Calculated properties

| Crystal | Case | Method | O effective coordination number | Mean interatomic distance from O to its bonded neighbors [angstrom] |
|---|---|---|---|---|
| monoclinic (P21/c) Hf0.5Zr0.5O2 with Mg on 3.12% of the cation sites and compensating vacancies on 1.56% of the O sites | clamped to the polar phase's (001) plane at 0% biaxial strain, in its own lowest orientation, one quasi-random Zr16Hf15MgO63 cell | r2SCAN+rVV10 | 3.4 | 2.129 |